Calculated properties

At the HSE06 ΔSCF on r2SCAN+rVV10 geometries level, an O atom (in C5H5FeO3; bonded to 2 O) of the adsorbed product of the step O-Fe(C5H5)* + O3 → O-Fe(C5H5O3)* (earlier: FeCp2 binds at O-H and loses Cp as CpH) on α-cristobalite SiO2(101) with 4.9 single silanols per nm² (coverage 0.61 per nm²) (remark: its lab check passed, but had no case like this; the product may have lower forms; less sure, as electrons probably drifted into a level that the hole pulls down) shows a core-level O 1s binding energy (from the vacuum level of the adsorbate-free surface, calibrated to one measured line) of 540.42 eV and a core-level O 1s binding-energy shift (relative to the substrate's own line) of 2.47 eV.
At the PBEsol ΔSCF on r2SCAN+rVV10 geometries level, an O atom (in H2O; bonded to 2 H, and to Al of the surface; donating 2 H bonds to O) of reacted OH (turned into H2O (with H from the slab, on Al)) on amorphous Al2O3 surface at a coverage of 7.2 OH per nm² (coverage 0.90 per nm²) (remark: its lab check passed, but had no case like this; one small patch, and a learned potential made the glass; the surface is metastable, as it has a lower form; other products may be lower) shows a core-level O 1s binding energy (from the vacuum level of the adsorbate-free surface, calibrated to one measured line) of 537.86 eV and a core-level O 1s binding-energy shift (relative to the substrate's own line) of 1.82 eV.
At the r2SCAN ΔSCF level, an O atom (bonded to 1 Si at 1.58 Å and 1 Al at 1.74 Å with an angle of 142°; bonded to the added Al; 3.6 Å into the amorphous SiO2 from the electrode's outer plane) at Al on Si's site (3.0 Å into the amorphous SiO2 from the electrode's outer plane) in a stack of amorphous SiO2 capacitor with W(110) electrodes and 1.8 excess O atoms per nm² (remark: atoms' shifts narrowly missed their lab check; one small model of the interface; the stack has a lower, rebuilt form; includes a wider rearrangement of the stack; the oxide's binding energies are probably too high) shows a core-level O 1s binding energy (from the Fermi level, calibrated to one measured line) of 531.53 eV.
At the HSE06 ΔSCF on r2SCAN+rVV10 geometries level, an O atom (in C2H7O3Ti; bonded to C and Ti, and to Ti of the surface) of the adsorbed product of the step O-Ti(OMe)3* + H2O → O-Ti(OH)(OMe)2* + MeOH (earlier: Ti(OMe)4 monomer binds at O-H and loses OMe as MeOH) on OH-terminated anatase TiO2(001) (4.7 terminal OH nm⁻²) (coverage 0.78 per nm²) (remark: its lab check passed, but had no case like this; the real surface's full reconstruction is left out; the product may have lower forms) shows a core-level O 1s binding energy (from the vacuum level of the adsorbate-free surface, calibrated to one measured line) of 537.32 eV and a core-level O 1s binding-energy shift (relative to the substrate's own line) of 1.56 eV.
According to HSE06 ΔSCF on r2SCAN+rVV10 geometries, a surface O atom (bonded to 2 Hf, and to Hf of the adsorbate; 1.5 Å below the adsorbate-free surface's top heavy atom) beside the adsorbed product of the step O-H* + O-Hf(C5H5)(NMe2)2* → (O)2Hf(C5H5)(NMe2)* + HNMe2 (earlier: HfCp(NMe2)3 binds at O-H and loses NMe2 as HNMe2) on amorphous HfO2 surface at a coverage of 6.7 OH per nm² (coverage 0.84 per nm²) (remark: its lab check passed, but had no case like this; one small patch, and a learned potential made the glass; the product may have lower forms) has a core-level O 1s binding energy (from the vacuum level of the adsorbate-free surface, calibrated to one measured line) of 534.57 eV and a core-level O 1s binding-energy shift (relative to the substrate's own line) of 0.22 eV.
At the HSE06 ΔSCF on r2SCAN+rVV10 geometries level, an O atom (in HO2; bonded to O, and to Si of the surface) of reacted O2 (turned into HO2 (with H from the slab, on Si)) on β-Si3N4(0001) with 6.0 Si-H and 6.0 NH per nm² (coverage 0.67 per nm²) (remark: its lab check passed, but had no case like this; other products may be lower; less sure, as electrons probably drifted into a level that the hole pulls down) shows a core-level O 1s binding energy (from the vacuum level of the adsorbate-free surface, calibrated to one measured line) of 537.33 eV.
According to r2SCAN ΔSCF on r2SCAN+rVV10 geometries, a surface O atom (bonded to Ir, and to Ta of the adsorbate; 0.7 Å above the adsorbate-free surface's top heavy atom) beside intact adsorbed TaF5 on Ir(111), with a quarter layer of O in fcc hollows (2×2) (coverage 0.98 per nm²) (remark: its lab check passed, but had no case like this; a bond of the surface opens) has a core-level O 1s binding energy (from the Fermi level, calibrated to one measured line) of 529.16 eV.
According to PBEsol ΔSCF on r2SCAN+rVV10 geometries, an O atom (in C2H3O2; bonded to C; accepting 2 H bonds from O) of reacted acetic acid (split into C2H3O2 (on Al) and H (on O)) on AlN(0001) with 0.75 ML OH and 0.25 ML H2O together capping every top Al atom (coverage 1.00 per nm²) (remark: its lab check passed, but had no case like this; the slab has an unscreened polarization field; the surface is metastable, as it has a lower form; the slab's own field lowers the top's lines by roughly 0.55 eV against the substrate's; other products may be lower) has a core-level O 1s binding energy (from the vacuum level of the adsorbate-free surface, calibrated to one measured line) of 537.03 eV.
According to HSE06 ΔSCF on r2SCAN+rVV10 geometries, a surface O atom (bonded to H and 3 In; 0.1 Å above the adsorbate-free surface's top heavy atom) beside reacted H2S (split into SH (on In) and H (on O)) on clean In2O3(111) (bixbyite, space group Ia-3) (coverage 0.56 per nm²) (remark: its lab check passed, but had no case like this; other products may be lower) has a core-level O 1s binding energy (from the vacuum level of the adsorbate-free surface, calibrated to one measured line) of 536.96 eV and a core-level O 1s binding-energy shift (relative to the substrate's own line) of 2.06 eV.
According to HSE06 ΔSCF on r2SCAN+rVV10 geometries, an O atom (bonded to C; one of 5 alike) of intact adsorbed W(CO)6 on hydroxylated (-111) face of monoclinic-phase ZrO2 bearing 4.5 bridging OH groups per square nanometer (coverage 0.75 per nm²) (remark: its lab check passed, but had no case like this) has a core-level O 1s binding energy (from the vacuum level of the adsorbate-free surface, calibrated to one measured line) of 539.06 eV and a core-level O 1s binding-energy shift (relative to the substrate's own line) of 4.42 eV.
At the PBEsol ΔSCF on r2SCAN+rVV10 geometries level, a surface O atom (bonded to H and 2 La, and to Ta of the adsorbate; donating an H bond to O; 0.1 Å above the adsorbate-free surface's top heavy atom) beside the adsorbed product of the step O-H* + Ta(NMe2)5 → O-Ta(NMe2)4* + HNMe2 on hydroxylated hexagonal La2O3(0001), with 10.0 OH per nm² (coverage 0.83 per nm²) (remark: its lab check passed, but had no case like this; one of several forms of this termination; the surface is metastable, as it has a lower form; the product may have lower forms; a little less sure, as it converged slowly) shows a core-level O 1s binding energy (from the vacuum level of the adsorbate-free surface, calibrated to one measured line) of 534.63 eV.
According to r2SCAN ΔSCF on r2SCAN+rVV10 geometries, an O atom (in CO; bonded to C) of the adsorbed product of the step CoCp(CO)2 → Co(C5H5)(CO)* + CO* on pristine platinum (111) substrate (coverage 0.94 per nm²) (remark: its lab check passed, but had no case like this; not fully relaxed in its magnetic state; the product may have lower forms) has a core-level O 1s binding energy (from the Fermi level, calibrated to one measured line) of 531.03 eV.
According to r2SCAN ΔSCF on r2SCAN+rVV10 geometries, an O atom (in C6H14O2Ti; bonded to C and Ti; one of 2 alike) of the adsorbed product of the step O-H* + O-Ti(OiPr)3* → (O)2Ti(OiPr)2* + iPrOH (earlier: Ti(OiPr)4 binds at O-H and loses OiPr as iPrOH) on amorphous InGaZnO4 surface at a coverage of 6.9 OH per nm² (coverage 0.86 per nm²) (remark: its lab check passed, but had no case like this; one small patch, and a learned potential made the glass; the surface is metastable, as it has a lower form; the product may have lower forms) has a core-level O 1s binding energy (from the vacuum level of the adsorbate-free surface, calibrated to one measured line) of 535.80 eV, a core-level O 1s binding-energy shift (relative to the substrate's own line) of 1.25 eV, an initial-state part of the O 1s shift (relative to the substrate's own line) of 0.33 eV and a final-state (screening) part of the O 1s shift (relative to the substrate's own line) of 0.92 eV.
According to HSE06 ΔSCF on r2SCAN+rVV10 geometries, a surface O atom (bonded to 3 Zn, and to Sn of the adsorbate; 0.2 Å above the adsorbate-free surface's top heavy atom) beside the adsorbed product of the step Sn(NMe2)4 → Sn(NMe2)3* + NMe2* on clean (10-10) surface of wurtzite ZnO (coverage 0.75 per nm²) (remark: its lab check passed, but had no case like this; the product may have lower forms) has a core-level O 1s binding energy (from the vacuum level of the adsorbate-free surface, calibrated to one measured line) of 535.66 eV and a core-level O 1s binding-energy shift (relative to the substrate's own line) of 0.29 eV.
At the PBEsol ΔSCF on r2SCAN+rVV10 geometries level, an O atom (bonded to 3 Ta of the surface) of reacted HCOOH (split into CH2O (on Ta) and O (on Ta)) on bare θ-TaN(0001), ending in Ta (coverage 1.12 per nm²) (remark: its lab check passed, but had no case like this; the surface is metastable, as it has a lower form; other products may be lower) shows a core-level O 1s binding energy (from the Fermi level, calibrated to one measured line) of 530.71 eV.